Computed values

Nb1 Pt1 Ta1 in P4/nmm by MS-B86bl -> density of states within about 0.2 eV of the Fermi level 0.765 states/eV per atom
Cu6 Ti2 W1 in P6/mmm, 4.5 GPa by rVV10 -> density of states within about 0.2 eV of the Fermi level 0.361 states/eV per atom
Mo1 Re1 S4, nanosheet, biaxial strain ε_∥ = +1.5% by DFT-LDA -> density of states within about 0.2 eV of the Fermi level 0.532 states/eV per atom
Co1 Pd2 Pt1 Te6 in R-3, 1 GPa by rev-vdW-DF2 -> density of states within about 0.2 eV of the Fermi level 0.492 states/eV per atom
Ca1 Cu1 O2 in P2_1/m, 4 GPa by DFT (PBEsol) -> density of states within about 0.2 eV of the Fermi level 0.247 states/eV per atom
Al1 Ni4 in I4/m by AM05 -> density of states within about 0.2 eV of the Fermi level 1.353 states/eV per atom
Bi2 Hg1 in P-3m1 by mBEEF -> density of states within about 0.2 eV of the Fermi level 0.303 states/eV per atom, mean Fermi velocity 6.774 10⁵ m/s
Fe1 Hf3 Sb2 Zr3 in P-62m by r2SCAN+rVV10 -> density of states within about 0.2 eV of the Fermi level 0.932 states/eV per atom
Cu2 In1 Ta1 in P4/mmm by DFT (PBEsol) -> density of states within about 0.2 eV of the Fermi level 0.419 states/eV per atom, mean Fermi velocity 7.098 10⁵ m/s
Cr5 Nb3 in Im-3m by DFT (PBEsol) -> density of states within about 0.2 eV of the Fermi level 0.652 states/eV per atom
Ag1 Au2 Bi2 Ni3 in Amm2 by DFT (PBEsol) -> density of states within about 0.2 eV of the Fermi level 0.540 states/eV per atom
Al2 Hf6 Pt1 in P-62m by LAK -> density of states within about 0.2 eV of the Fermi level 0.650 states/eV per atom
Si3 Y1 in Cmcm, 2 GPa by r2SCAN meta-GGA -> density of states within about 0.2 eV of the Fermi level 0.293 states/eV per atom, shear modulus (Hill average) 69.64 GPa, Young's modulus (Hill average) 169.3 GPa, Poisson's ratio (Hill average) 0.216, longitudinal speed of sound in a polycrystal 7.060 km/s, transverse speed of sound in a polycrystal 4.250 km/s
N1 Sc1 Sn1 in P-6m2, 10 GPa by DFT (PBEsol) -> density of states within about 0.2 eV of the Fermi level 0.200 states/eV per atom
Sn4CdS4Te in I4/m by SG4 -> density of states within about 0.2 eV of the Fermi level 0.066 states/eV per atom
Eu2Au4AgSn3 in P-4m2 by PBEsol+U -> density of states within about 0.2 eV of the Fermi level 0.383 states/eV per atom, spin polarisation near the Fermi level 4.11 %, largest spin moment on one atom 6.742 μB
Se1 Si1 Zn1 in P3m1, in the unit cell of ZnGeSe by OFR2 -> density of states within about 0.2 eV of the Fermi level 0.325 states/eV per atom, mean Fermi velocity 7.991 10⁵ m/s
Nb2Fe7 in Fmmm by OFR2 -> density of states within about 0.2 eV of the Fermi level 0.798 states/eV per atom, spin polarisation near the Fermi level -10.11 %, largest spin moment on one atom 2.105 μB
Cl6 Cs2 Sc1 Tl1 in P4/mmm by rSCAN -> density of states within about 0.2 eV of the Fermi level 0.171 states/eV per atom
C4 Cr4 Sc1 in I4/m, 4 GPa by mTASK -> density of states within about 0.2 eV of the Fermi level 0.668 states/eV per atom
Al2 Cu1 Ir1 in Cmme by DFT (PBEsol) -> density of states within about 0.2 eV of the Fermi level 0.082 states/eV per atom
Ni4 Pt1 Rh5 in P3m1 by HSE12 (remark: doubtful: the cells may be in different spin or electronic states, so their differences needn't come from the stated change) -> density of states within about 0.2 eV of the Fermi level 0.373 states/eV per atom, spin polarisation near the Fermi level 6.63 %, largest spin moment on one atom 1.325 μB
niobium(IV) sulfide in R-3m, biaxial ε_∥ = -1.2%, (0001) plane by HSE06+D3(BJ) -> density of states within about 0.2 eV of the Fermi level 0.486 states/eV per atom, mean Fermi velocity 5.324 10⁵ m/s
B11 TiAg in P4/nmm, +0.8% [110] uniaxial strain by DFT-LDA -> density of states within about 0.2 eV of the Fermi level 0.508 states/eV per atom
B2 Rh3 Y1 in P6/mmm by HSE06 hybrid DFT -> density of states within about 0.2 eV of the Fermi level 0.232 states/eV per atom
B2 TiPt by r2SCAN meta-GGA -> density of states within about 0.2 eV of the Fermi level 1.279 states/eV per atom, mean Fermi velocity 4.180 10⁵ m/s, energy relative to the Pmma structure 163.7 meV/atom
NbRh2Fe in P4/mmm by HSE06 hybrid DFT -> density of states within about 0.2 eV of the Fermi level 0.477 states/eV per atom, spin polarisation near the Fermi level -39.30 %, largest spin moment on one atom 3.390 μB
scandium(III) hydride in R-3c, 10 GPa by r2SCAN meta-GGA -> density of states within about 0.2 eV of the Fermi level 0.042 states/eV per atom
L12 Fe3Ga, -0.75% [111] uniaxial strain by HISS (remark: doubtful: the cells may be in different spin or electronic states, so their differences needn't come from the stated change) -> density of states within about 0.2 eV of the Fermi level 0.361 states/eV per atom, spin polarisation near the Fermi level -37.62 %, largest spin moment on one atom 2.882 μB; vs experiment: unstrained Fe3Ga (Fm-3m): ordered moment 1.5 μB (for Fe, 298 K, site A)
chromium(III) hydride in Pm-3m by r2SCAN meta-GGA -> density of states within about 0.2 eV of the Fermi level 0.163 states/eV per atom, mean Fermi velocity 5.026 10⁵ m/s, spin polarisation near the Fermi level -41.22 %, largest spin moment on one atom 2.646 μB
Ni4 Rh1 Ta1 in F-43m, biaxial ε_∥ = -2%, (111) plane by HSE06 hybrid DFT -> density of states within about 0.2 eV of the Fermi level 0.602 states/eV per atom, energy relative to the unstrained cell 14.25 meV/atom, mean in-plane stress, positive in tension -9.982 GPa
Au2 Ce1 P2 in I4/mmm by DFT-LDA -> density of states within about 0.2 eV of the Fermi level 1.188 states/eV per atom